Simulation summary

r2SCAN+rVV10 predicts that the SMoSe/SeMoS bilayer of Janus MoSSe in the AbA BcB configuration (in-plane lattice strained -4% along both axes, site letters run upward, cations lowercase and anions uppercase) (remark: not checked against measurements) has an interlayer electron transfer (bottom to top) of 0.60 ×10¹² cm⁻².